* perovskite CsCaH3: the Bethe-Salpeter equation (on r2SCAN's bands) S_1 exciton binding energy (BSE) 0.605 eV, first bright exciton energy above S_1 37 meV, total oscillator strength f_tot of the first bright exciton 7.33 per nm³, lowest bright exciton oscillator strength for optimally polarised light 7.3 per nm³, E(S_1) − E(T_1) 334.8 meV
* C1 F2 O1 Th2 [P-4m2]: the Bethe-Salpeter equation (on r2SCAN's bands) S_1 exciton binding energy (BSE) 0.465 eV, first bright exciton energy above S_1 0.000 meV, total oscillator strength f_tot of the first bright exciton 0.87 per nm³, E(S_1) − E(T_1) 70.8 meV
* vacancy-ordered double perovskite Rb2PdCl6: the Bethe-Salpeter equation (on r2SCAN's bands) S_1 exciton binding energy (BSE) 1.208 eV, E(S_1) − E(T_1) 323.7 meV
* PbCl2-type SnCl2: the Bethe-Salpeter equation (on r2SCAN's bands) S_1 exciton binding energy (BSE) 0.294 eV, first bright exciton energy above S_1 0.000 meV, total oscillator strength f_tot of the first bright exciton 0.30 per nm³, lowest bright exciton oscillator strength for optimally polarised light 0.9 per nm³, E(S_1) − E(T_1) 203.2 meV
* Cl4 Li1 Y1 [P4/nbm]: the Bethe-Salpeter equation (on r2SCAN's bands) S_1 exciton binding energy (BSE) 1.071 eV, first bright exciton energy above S_1 94 meV, total oscillator strength f_tot of the first bright exciton 0.70 per nm³, E(S_1) − E(T_1) 31.9 meV
* B6 Cl1 K3 O10 [R3m], gap: G0W0: the Bethe-Salpeter equation (on r2SCAN's bands) S_1 exciton binding energy (BSE) 1.485 eV, first bright exciton energy above S_1 0.000 meV, E(first non-dark singlet) − E(S_1) 0.000 meV, total oscillator strength f_tot of the first bright exciton 0.77 per nm³, lowest bright exciton oscillator strength for optimally polarised light 2.3 per nm³, E(S_1) − E(T_1) 280.7 meV
* Ag1 Hg1 N1 O3 [Imm2]: the Bethe-Salpeter equation (on r2SCAN's bands) S_1 exciton binding energy (BSE) 0.565 eV, first bright exciton energy above S_1 0.000 meV, total oscillator strength f_tot of the first bright exciton 2.93 per nm³, lowest bright exciton oscillator strength for optimally polarised light 8.8 per nm³, E(S_1) − E(T_1) 211.6 meV
* Cr1 Hg2 O4 [P2/c]: the Bethe-Salpeter equation (on r2SCAN's bands) S_1 exciton binding energy (BSE) 0.402 eV, first bright exciton energy above S_1 0.000 meV, E(first non-dark singlet) − E(S_1) 0.000 meV
* fergusonite YNbO4 [C2/c], gap: G0W0: the Bethe-Salpeter equation (on r2SCAN's bands) S_1 exciton binding energy (BSE) 1.079 eV, first bright exciton energy above S_1 415 meV, E(first non-dark singlet) − E(S_1) 16 meV, total oscillator strength f_tot of the first bright exciton 0.43 per nm³, lowest bright exciton oscillator strength for optimally polarised light 1.3 per nm³, E(S_1) − E(T_1) 179.8 meV
* Bi1 O4 Ta1 [C2/c]: the Bethe-Salpeter equation (on r2SCAN's bands) S_1 exciton binding energy (BSE) 0.312 eV, first bright exciton energy above S_1 0.000 meV, total oscillator strength f_tot of the first bright exciton 2.98 per nm³
* Mg1 Nb1 O6 Ta1 [P2_1/c]: the Bethe-Salpeter equation (on r2SCAN's bands) S_1 exciton binding energy (BSE) 1.098 eV, first bright exciton energy above S_1 141 meV, E(first non-dark singlet) − E(S_1) 141 meV, total oscillator strength f_tot of the first bright exciton 0.42 per nm³, lowest bright exciton oscillator strength for optimally polarised light 1.3 per nm³, E(S_1) − E(T_1) 291.1 meV
* 3R-AgScO2: the Bethe-Salpeter equation (on r2SCAN's bands) S_1 exciton binding energy (BSE) 0.348 eV, first bright exciton energy above S_1 0.000 meV, E(first non-dark singlet) − E(S_1) 0.000 meV, total oscillator strength f_tot of the first bright exciton 10.36 per nm³, lowest bright exciton oscillator strength for optimally polarised light 15.5 per nm³, E(S_1) − E(T_1) 82.5 meV